Q: What does HSE give for Bi1 Sc1 Te3 (P21/m, #11)?
A: The calculated minimum direct band gap is 1.59 eV and the bandgap calculated with spin–orbit coupling (SOC) is 0.72 eV.

Q: What does r²SCAN give for Ga2 Si1 Te1 (I-42d, #122)?
A: The cell volume per atom is 26 Å³ per atom.